Calculated properties

a dielectric-dependent hybrid + spin-orbit coupling gives Sr0.5Pb0.5Hf0.25Ti0.75O3/LaScO3 on Sr0.5Pb0.5Hf0.25Ti0.75O3(001) a VBO (Sr0.5Pb0.5Hf0.25Ti0.75O3 − LaScO3) of 0.859 eV, a calculated band gap E_g of Sr0.5Pb0.5Hf0.25Ti0.75O3 of 2.659 eV and a calculated band gap E_g of LaScO3 of 6.208 eV.
r²SCAN+rVV10 gives R-3c Ti2O3(11-20) on Pna21 BeSiN2(100) a closest atomic contact across the interface of 1.63 Å and an interface dipole potential of -0.30 eV.